First-principles data

With harmonic transition-state theory on rev-vdW-DF2, we obtain for CH$_{3}$C(CH$_{2}$)(CH$_{3}$)NH$_{2}$(a) → CH$_{3}$C(CH)(CH$_{3}$)NH$_{2}$(a) + H(a) on the Mo(110) facet (remark: this method missed its lab check on barriers) a log10(k$_{f}$/s⁻¹) at 200 °C of 9.7, a log10(k$_{f}$/s⁻¹) at 300 °C of 10.3, a log10(k$_{f}$/s⁻¹) at 400 °C of 10.7 and a base-10 logarithm of the per-site reverse rate constant in s⁻¹ at 300 °C and unit coverages of 3.6.